formula; symmetry; method; electron band mass [mₑ]
C2H8N8O6Sr; C2/c; r²SCAN+rVV10; 23.00
NaCrGe2O6 pyroxene; -; r²SCAN+U; 2.20
Br2 Lu1 S2 Tm1; Pmm2; r²SCAN+rVV10; 0.69
Cr1 O6 V2; Pc; r²SCAN+U; 3.50
Ba3 Ce1 S6 Ti1; R-3c; r²SCAN+rVV10; 3.10
C11H19N3O6; P-1; r²SCAN+rVV10; 10.00
Pu2 Te6 Ti1 Tl3; C2/m; r²SCAN+rVV10; 9.10
Al1 H6 Na1 Sr1; F-43m; r2SCAN meta-GGA; 0.55
F6 Mg1 Pd1; R-3; r2SCAN meta-GGA; 7.90
ordered RbMg0.5Cd0.5F3; Fm-3m; r2SCAN meta-GGA; 0.55
Cr3 Mg1 O24 S6; R3; r²SCAN+U; 14.00
SrRh2(SeO3)4; P2/m; r2SCAN meta-GGA; 2.00